| crystal | space group | system | theory | result | experimental value |
|---|---|---|---|---|---|
| TiNb₂MoO₆ | No. 146 | - | PBEsol | density 6.473 g/cm³; mean distance to the nearest neighbour 2.033 Å; lattice constant a 4.913 Å; lattice constant c 15.67 Å; mean distance from the Nb site to its 6 nearest neighbours 2.095 Å | - |
| A15 V₃Pt | - | pressure: 4.5 GPa | revTPSS | calculated band gap 0.00 eV | V3Pt (A15, Pm-3n) at ambient pressure: band gap = 0 eV (a metal, no gap) |
| NbSi₂C₃ | No. 156 | - | SevenNet-0 (machine-learned potential) | bulk modulus 207 GPa | - |
| ordered La₂GeS₀.₅Se₀.₅ | No. 65 | pressure: 0.5 GPa | AM05 | density of states within about 0.2 eV of the Fermi level 0.299 states/eV per atom | - |